We ran DFT-PBE on a neutral missing As atom (V_As) (next to 1 B) in monoclinic As3 B1 Ga2 (Cm, No. 8) (30-atom cell) and found that its maximum host-atom displacement Δr_max is 0.589 Å.
When NbNiAl2 (I-4m2) is calculated with DFT (LDA) (remark: doubtful: it includes the strain energy of another functional's geometry), the formation energy is -0.3 eV atom⁻¹.
We ran DFT-PBE on rhombohedral Ga1 Pt3 (R-3m, No. 166) and found that its mean density of states in a window of roughly ±0.4 eV centred on EF is 0.580 states/eV per atom.
When trigonal Al1 Ga1 N2 (11-20) (P3m1, No. 156) (7.9 Å film) is calculated with DFT-PBE, the VBM depth below vacuum is 5.7 eV.